{"formula": "HfFeAs", "sg": "Pnma, orthorhombic", "xc": "r2SCAN meta-GGA", "⟨μ_spin(Fe)⟩ including induced moments [μ_B]": 2.23}
{"formula": "quadruple perovskite TmCu3Fe4O12", "sg": "Im-3", "xc": "r2SCAN meta-GGA", "⟨μ_spin(Fe)⟩ including induced moments [μ_B]": 4.62}
{"formula": "C7H4FeN2O6", "sg": "Pna2_1, orthorhombic", "xc": "r2SCAN+rVV10", "⟨μ_spin(Fe)⟩ including induced moments [μ_B]": 4}
{"formula": "CuMgPtO4", "sg": "Imma, orthorhombic", "xc": "r2SCAN+U", "⟨μ_spin(Cu)⟩ including induced moments [μ_B]": 1}